{"compound": "CH3-capped (101) facet of SiO2 in the α-cristobalite phase with 4.9 Si–CH3 bonds per nm²", "system": "O atom (in CO2; bonded to C, and to Si of the surface) of reacted CO2 (turned into C2H3O2 (with CH3 from the slab, on Si)), θ = 0.61 nm⁻²", "method": "HSE06 ΔSCF on r²SCAN+rVV10 geometries", "remark": "its lab check passed, but had no case like this; other products may be lower", "O 1s BE (vs. E_vac of the adsorbate-free surface, one-point calibration to experiment) [eV]": 537.94, "XPS chemical shift of O 1s from the substrate component [eV]": 1.19}
{"compound": "non-crystalline HfO2 with 6.7 surface OH groups per square nanometer", "system": "reaction O-H* + HfCp(NMe2)3 → O-Hf(C5H5)(NMe2)2* + HNMe2 (HfCp(NMe2)3 = (cyclopentadienyl)tris(dimethylamido)hafnium) at a full inhibitor layer of benzenethiol (bound by PhSH + OH* → C6H5S* + H2O; 4.2 per nm²), in-plane cell area 1.19 nm², pressure of the gas 10 Pa", "method": "transition-state theory on optB88-vdW//r²SCAN+rVV10", "remark": "not checked against measurements; a higher saddle may lie on the way; a surface atom is drawn up, over an unknown barrier; an unconfirmed saddle; one patch of a glass that a learned potential made; with estimated vibrations", "activation energy of the reaction from the adsorbed state, from the local Arrhenius slope at 250 °C [eV]": 3.19, "log10 of the surface reaction rate constant relative to the adsorbed state, k in s⁻¹, T = 250 °C": -22.7, "log10 of the reaction probability per impingement at T = 250 °C": -32.7}
{"compound": "Y3Rh3Ga8", "space_group": "Immm, orthorhombic", "system": "r2SCAN-optimized geometry with lattice parameters a < b < c", "method": "r²SCAN with spin–orbit coupling", "ballistic-limit conductance per cross-sectional area, current crossing the (111) plane [×10¹⁵ S/m²]": 0.371}
{"compound": "adsorbed SiFN(CH3)2 on Si-terminated C54-TiSi2(111)", "method": "rev-vdW-DF2", "adsorbate net charge from Bader charge analysis [e]": -0.36, "ΔΦ_ads at an area of 1.36 nm² per adsorbate [eV]": -0.62, "maximum harmonic vibrational wavenumber of the adsorbate [cm-1]": 3008}
{"compound": "cassiterite (SnO2)", "system": "tin-site mercury (Hg_Sn), charge -2, atom: O with 2 Sn at 1.97 to 1.98 Å and 1 Hg at 2.29 Å, 2.3 Å from the defect", "method": "r2SCAN meta-GGA", "O Bader charge q (ground state) [e]": -1.26, "change in O Bader charge relative to the perfect crystal [e]": 0.03}
{"compound": "the gas-phase reaction Zn(acac)2(NHMe2) → Zn(acac)2 + HNMe2", "system": "acac: acetylacetonato", "method": "PBE0-D3(BJ)", "d(Zn-N) to the leaving ligand in the reactant [angstrom]": 2.112, "Σ(Wiberg-Mayer bond orders) to the leaving ligand": 0.18, "inverse compliance constant of the breaking bond [N/m]": 79, "sum of Bader atomic charges over the leaving ligand in the reactant [e]": 0.12, "electronic dissociation energy to unrelaxed fragments [kJ/mol]": 119}
{"compound": "interstitial H at the Σ9 (221)[1-10] symmetric tilt grain boundary in CsCl-type NiAl", "system": "1.35 solute atoms per nm²", "method": "DFT (PBEsol)", "remark": "not checked against measurements; a lower structure may exist", "E_seg (best site, relative to the matching site in bulk NiAl, negative if bound) [eV]": -0.53}
{"compound": "otherwise H-saturated Si(001)(2×1)", "system": "reaction GeH4(g) → GeH3* + H* (dissociative adsorption) at neighbouring atoms of two dimers in one row (bare Si and bare Si), A = 2.36 nm² per surface cell", "method": "rev-vdW-DF2//r²SCAN+rVV10", "remark": "not checked against measurements", "reactant adsorption energy (negative if bound) [eV]": -0.37, "ΔE_rxn from the separated reactants to the product [eV]": -2.59}
{"compound": "clean Ru(0001)", "system": "reaction [C2H5O]* + MoO2Cl2 → Cl* + [C2H5O]MoO2Cl at a full inhibitor layer of ethanol (bound by EtOH → C2H5O* + ½ H2; 5.7 per nm²), A = 1.57 nm² per cell", "method": "r²SCAN+rVV10", "remark": "not checked against measurements; a higher saddle may lie on the way; a lower path may exist; the top may be a constrained point on the way into the layer", "transition-state energy relative to the separated reactants [eV]": -0.32}
{"compound": "adsorbate-free Si(001)-2×1 with one P atom on the nearest crystallographically similar top site not bonded to the site", "system": "reaction GeH4(g) → GeH3* + H* (dissociative adsorption) at the two atoms of one dimer (bare Si and bare Si), A = 2.36 nm² per surface cell", "method": "r²SCAN+rVV10", "new Ge-Si bond length in the product [angstrom]": 2.37, "new H-Si bond length in the product [angstrom]": 1.49}
{"compound": "gaseous HfF4(C2H4)", "system": "name: (ethylene)tetrafluorohafnium", "method": "ωB97M-V//ωB97X-D3(BJ)", "E_cation(relaxed, weakly bound fragments) − E_cation(neutral geometry) [eV]": -1.46}
{"compound": "fluorite-type LaH2", "space_group": "Fm-3m, cubic", "system": "r2SCAN-relaxed structure", "method": "HSE06 + Boltzmann transport with a constant mean free path", "remark": "the same calculation in r2SCAN missed its lab check", "295 K ordinary Hall coeff. (low field, − for electrons, + for holes) [×10⁻¹⁰ m³/C]": -0.078}